First-principles data

magnesium germanium phosphide (MgGeP2) (#122), element: Mg | an NMR calculation (GIPAW in PBEsol) | largest span of ²⁵Mg's shielding: 14.3 ppm